Simulation summary

Formula & Space group & Case & observed & Method & Calculated band gap [eV] \\
\hline
Ba1 O9 Sr2 Ti3 & P-3m1 & biaxial ε$_{∥}$ = +1.5%, (0001) plane & - & r²SCAN & 2.1 \\
Al4P3As & R3m & +4.5% shear strain between [0001] and [11-20] & - & HSEsol & 1.8 \\
Nb1 O2 & Pa-3 & - & Nb1 O2 (I41/a): band gap 0.88 eV & SCAN & 0.0 \\
ordered Ba$_{0.5}$Ca$_{0.5}$TiO$_{3}$ & P4/mmm & in the BaSrTi$_{2}$O$_{6}$ lattice & - & PBE & 1.7 \\